{"formula": "rhombohedral CsMg2(BF4)5", "sg": "R3m", "xc": "r²SCAN", "density [g/cm3]": 2.71, "energy relative to competing phases [meV atom⁻¹]": 36, "cohesive energy per atom [eV per atom]": 5.13}
{"formula": "tetragonal Zr4NbC5", "sg": "I4/m", "case": "slab: large", "xc": "r²SCAN", "hydrogen adsorption energy calculated with the r²SCAN functional [eV]": -0.40, "chlorine adsorption energy calculated with the r²SCAN functional [eV]": -1.13, "r2SCAN adsorption energy of H relative to that of Cl [eV]": 0.73}
{"formula": "cubic HfTa3", "sg": "Fm-3m", "xc": "r2SCAN+rVV10", "shear modulus G [GPa]": 47, "elastic modulus [GPa]": 130}
{"formula": "tetragonal Co7AsP3", "sg": "I4/mmm", "xc": "r²SCAN", "magnetization M [μB per atom]": 0.00}
{"formula": "orthorhombic RbKPdTeO5", "sg": "Pmmn", "xc": "a learned potential, on slabs that it relaxed and DFT didn't", "mean surface energy γ of the equilibrium morphology (slabs relaxed by ML force field, not by DFT) [J m⁻²]": 0.68, "surface area share of the dominant form in the equilibrium morphology (slabs relaxed by ML potential, not DFT) [%]": 41, "flatness of the equilibrium crystal shape from slabs relaxed with a machine-learning potential rather than DFT": 1.33, "elongation of the equilibrium crystal shape from slabs relaxed with a machine-learned potential rather than DFT": 1.95, "Wulff shape sphericity (MLIP-relaxed slabs, no DFT relaxation)": 0.83}
{"formula": "tetragonal ScVRu2", "sg": "P4/mmm", "xc": "derived from r2SCAN, and from the RPA on the lowest face (on RPBE's orbitals, with r2SCAN's relaxation)", "shear modulus–atomic spacing product normalised to the RPA surface energy γ_RPA": 10.2}
{"formula": "cubic Nb15MnC16", "sg": "Im-3m", "xc": "GGA-PBEsol", "magnetization M [μB per atom]": 0.00}
{"formula": "NaAgGa2O4", "sg": "P21", "xc": "HSE", "average volume per atom [A^3/atom]": 13.5}
{"formula": "tetragonal La3BN3", "sg": "P4/mmm", "case": "(2 1 0) slab", "xc": "GGA-PBEsol", "surface energy [J m⁻²]": 0.95}
{"formula": "orthorhombic TaNb4Pb", "sg": "Pmmn", "xc": "r²SCAN", "magnetization M [μB per atom]": 0.00}
{"formula": "KNaHgTe", "sg": "F-43m", "xc": "r2SCAN+rVV10", "density [g/cm3]": 5.27, "energy relative to competing phases [meV atom⁻¹]": 98, "cohesive energy per atom [eV per atom]": 2.13}
{"formula": "tetragonal Mn2Co2Ni2SnGe", "sg": "P-4m2", "xc": "r²SCAN", "density [g/cm3]": 8.86, "cohesive energy per atom [eV per atom]": 4.24}
{"formula": "W8Fe2Al", "sg": "P4/nmm", "xc": "r²SCAN", "surface energy of the most stable facet and termination [J m⁻²]": 1.71, "work function of the most stable termination of the lowest-energy surface [eV]": 3.77, "Al fraction of the lowest-energy surface in top view [%]": 80}
{"formula": "rhombohedral CuBe3AlO5", "sg": "R-3m", "xc": "r²SCAN", "high-frequency dielectric constant ε_∞ (r2SCAN)": 4.19}
{"formula": "Zr4O", "sg": "P63/mmc", "xc": "r²SCAN", "average volume per atom [A^3/atom]": 19.2}
{"formula": "rock-salt YSb", "sg": "Fm-3m", "case": "temperature: 800", "xc": "PET-MAD, by classical dynamics at 300 K", "coefficient of linear thermal expansion (CLTE) at room temperature from MD simulations using a universal machine-learning potential [×10⁻⁶ K⁻¹]": 11.8}
{"formula": "monoclinic SbO2(OH)·H2O", "sg": "Pc", "xc": "r2SCAN+D4", "shear modulus G [GPa]": 38, "elastic modulus [GPa]": 94}
{"formula": "orthorhombic Mg7NiMo16O32", "sg": "Cmm2", "xc": "r2SCAN+U", "calculated E_gap [eV]": 2.10}
{"formula": "tetragonal Rb2ZnSnTe4", "sg": "I-42m", "xc": "r2SCAN+rVV10", "magnetization M [μB per atom]": 0.00}
{"formula": "MgB3O3(OH)5·5H2O", "sg": "P-1", "xc": "r2SCAN+U, scaled to measurement", "r2SCAN+U-derived photon energy of Mn(II) emission [eV]": 1.62}
{"formula": "CuAlSi2As4", "sg": "P-42m", "xc": "r2SCAN+rVV10", "shear modulus G [GPa]": 48, "elastic modulus [GPa]": 122}
{"formula": "trigonal RbSr2NF2", "sg": "P-3m1", "xc": "r2SCAN+rVV10", "average volume per atom [A^3/atom]": 19.4}
{"formula": "orthorhombic YTh2GeSi4", "sg": "Fdd2", "case": "(0 0 1) slab", "xc": "RPBE", "RPBE-calculated nitrogen adsorption energy ΔE_N* [eV]": -0.76}
{"formula": "Ti2TaB6", "sg": "P6/mmm", "case": "(20-21) surface", "xc": "r²SCAN", "surface energy [J m⁻²]": 3.17}
{"formula": "LiLu2BiO6", "sg": "P21/c", "xc": "r²SCAN", "shear modulus G [GPa]": 48, "elastic modulus [GPa]": 120}
{"formula": "C11b rhenium disilicide", "xc": "r²SCAN", "density [g/cm3]": 10.28, "energy relative to competing phases [meV atom⁻¹]": 234, "cohesive energy per atom [eV per atom]": 5.78, "electronic DOS g(E_F) [per eV per atom]": 0.40, "experiment": "density 10.7 g/cm³ (MoSi2 type (C11b), X-ray density)"}
{"formula": "monoclinic Ni5IrTe4", "sg": "Pm", "case": "(0 0 1) slab, sites: 1", "xc": "RPA, on RPBE's structures", "RPA adsorption energy of H [eV]": -0.39}
{"formula": "orthorhombic Mg2HgAs2", "sg": "Ibca", "xc": "r²SCAN", "magnetization M [μB per atom]": 0.00}
{"formula": "tetragonal HfZr2GeO8", "sg": "I-42m", "xc": "HSE", "formation energy [eV per atom]": -3.13}
{"formula": "W4AlC3", "sg": "P63/mmc", "case": "neutral Al vacancy", "xc": "r²SCAN", "net magnetic moment of the vacancy supercell relative to the pristine supercell [μB]": 0.00}
{"formula": "LaNiAl", "sg": "P-62m", "case": "(10-10) surface, no spin", "xc": "r²SCAN", "WF [eV]": 2.43}
{"formula": "TlPbY15Ni15O56", "sg": "C2/m", "xc": "r2SCAN+U", "average volume per atom [A^3/atom]": 10.9}